Compound  Symmetry  Method  Formation enthalpy [eV atom⁻¹]
tetragonal Ca2ZnPN  P4/mmm, no. 123  r²SCAN  -0.9
monoclinic ZrSeI2  C2/m, no. 12  PBE  -0.9
Ti2PTe2  R-3m  optB86b-vdW  -0.9
Li3YN2  P-3m1  r²SCAN  -0.9
tetragonal Tl2HgSnS4  I-42m, no. 121  r²SCAN  -0.4
tetragonal Na2BaSnS4  I-42m, no. 121  r²SCAN  -1.4
rhombohedral SrAl2O(BO3)2  R-3c, no. 167  r²SCAN+rVV10  -3.1
GaSnSbO6  P312  HSE06  -1.6